{"formula": "Na2AcBiSe4", "sg": "P2/m", "xc": "SOGGA11", "remark": "without LO-TO splitting", "ω_max(Γ) [cm-1]": 206}
{"formula": "ReSi", "sg": "P213", "xc": "MACE-MPA-0 (machine-learned potential)", "remark": "without LO-TO splitting", "ω_max(Γ) [cm-1]": 441}
{"formula": "LiLu2NbO6", "sg": "R3", "xc": "HSE", "remark": "without LO-TO splitting", "ω_max(Γ) [cm-1]": 746}
{"formula": "B20 RuGe", "sg": "P213", "case": "+1% uniaxial strain along [110], other dimensions held", "xc": "GGA-PBEsol", "remark": "without LO-TO splitting", "ω_max(Γ) [cm-1]": 299}